Calculated properties

- Cu2Sb2Sr (P4/nmm), (100) facet: r2SCAN+rVV10 work function φ 4.13 eV
- N5Zr4 (C2/m), (101) facet: r2SCAN work function φ 2.87 eV
- Lu3Sb2Se (P-3m1), (10-12) facet: r2SCAN work function φ 3.26 eV
- Co3Sc2Si5 (C2/c), (010) facet: r2SCAN work function φ 4.14 eV
- AlSe8Ti4 (F-43m), (100) facet: r2SCAN work function φ 4.98 eV
- NbPdSi (Pnma), (112) facet: r2SCAN work function φ 4.70 eV
- HfMoV (Imma), (031) facet: r2SCAN work function φ 3.65 eV
- SiTi3 (P42/n), (001) facet: PBEsol work function φ 4.09 eV